Computed values

1. ZnTa2O6 (space group P42/mnm), interstitial Ru: the study of a defect (r2SCAN, against HSE06's band edges) energy of formation of the defect with the Fermi energy at the gap centre, in the growth limit that favours it 1.57 eV, ruthenium interstitial defect formation energy relative to the pure element, with the Fermi level at midgap 1.57 eV
2. CoIr2Te3I3 (space group P42/mmc), no spin: r2SCAN E_f -0.17 eV/atom
3. trigonal Rb2In4Se7 (space group P31c), (10-11) surface: r2SCAN+rVV10 surface energy per unit area 0.39 J m⁻²
4. NiAs-type MoN: r2SCAN theoretical density 9.17 g/cm3, cohesive energy per atom 5.69 eV/atom, electronic density of states at the Fermi level N(E_F) 0.446 per eV per atom; vs expt.: MoN (hexagonal): density = 9.18 g/cm³ (theoretical (full) density)